Calculated properties

ωB97M-V/SMD//B3LYP-D4 with no outer waters run on [TeF4(H2O)] in water, distorted square-based pyramidal, singlet spin state finished: IAO net charge q(Te) = 2.36 e, mean IAO partial charge on the F ligands = -0.63 e, net IAO charge on the coordinated water molecule = 0.16 e, most positive IAO partial charge among the hydrogen atoms = 0.443 e